Computed values

| compound | system | theory | remark | Bader charge of the attacked P [e] | Bader charge of the leaving O [e] |
|---|---|---|---|---|---|
| B- and P-doped silica glass with B:P:Si = 3:2:14 (simulated as Si28B6P4O75) | reaction P-O + H2S → P-SH + H-O of one molecule with one P-O bond, at one 1.58 Å bond picked for a low transition state, with the attacked P bonded to 4 O, and the leaving O to 1 P and 1 Si at an angle of 131° to the bond, before the molecule comes | r2SCAN+rVV10 | the glass is a bond-switching model | 3.77 | -1.59 |